| formula | symmetry | system | functional | remark | result |
|---|---|---|---|---|---|
| Ga6PSb5 | C2 | - | PET-OMat-S (machine-learned potential) | - | mean atomic volume 28.3 A^3/atom |
| Sn2SiGe3Se12 | P1 | - | PET-MAD-S 1.6+D3(BJ) (machine-learned potential) | - | mean atomic volume 27.7 A^3/atom |
| SiC | - | sheet | hybrid DFT (HSE06) | - | calculated max. energy gap near EF 3.390 eV; calculated energy separation between the highest filled and lowest empty states 3.390 eV |
| (001) KAlS2 surface | C2/c, monoclinic | thickness t = 10.1 Å | DFT (PBEsol) | - | ionization potential (IP) 5.70 eV |
| Al3GaS4F4 | P3m1, trigonal | - | rVV10 | - | direction-averaged hole mass mh (harmonic mean) 1.883 m_0; isotropic shear modulus μ (Hill approximation) 19.15 GPa; Young's modulus (Voigt–Reuss–Hill average) 48.82 GPa; c11 96.48 GPa; c12 32.74 GPa; c13 17.63 GPa |
| Pt2Sn3 | P63/mmc, hexagonal | Fe_Pt defect, Fe doping level: 25% | DFT (PBEsol) | - | DOS within ~0.4 eV of EF 0.528 states/eV per atom; spin polarisation in the vicinity of the Fermi level -33.45 %; net spin magnetic moment per cell 1.132 μ_B; max. atomic spin moment ms 1.331 μ_B |
| SrTa2V2O11 | Cm, monoclinic | Re_Ta defect (site 2 of 2), 1 of 4 replaced | DFT (PBEsol) | doubtful: the moment doesn't fit the electron count, so bands are partly filled on this k-mesh | net spin magnetic moment per cell 1.5 μ_B; max. atomic spin moment ms 0.548 μ_B |
| MgZrRhIn | F-43m | - | vdW-DF-C09 | - | calculated band gap Eg 0.43 eV |
| YAgS2 | C2/m, monoclinic | - | DFT (PBEsol) | doubtful | conduction-band effective mass 0.81 m_0 |
| (11-20) Ti4InGeN2 surface | P-6m2, hexagonal | thickness t = 4.5 Å | DFT (r2SCAN) | - | mean nearest-neighbour distance 2.176 Å; film thickness (nucleus to nucleus) 3.288 Å; minimum atomic pair distance r_min 1.919 Å |
| Re2STe3 | P-1, triclinic | atomically thin sheet, 2 ML | r²SCAN+D3(BJ) | - | cleaving energy 0.44 J/m2 |
| Ti3PtSe6 | R-3, rhombohedral | O_i^{×} defect, 30 atoms per supercell | DFT (r2SCAN) | - | maximum host-atom displacement Δr_max 0.803 Å |